[DFT-r2SCAN] orthorhombic Zr2NbCo4Ge4 (Imm2): DOS within ~0.4 eV of E_F = 0.640 states/eV per atom, Nb3Co4Ge4–Zr3Co4Ge4 mixing energy (Immm endmembers as reference) = -11.22 meV atom⁻¹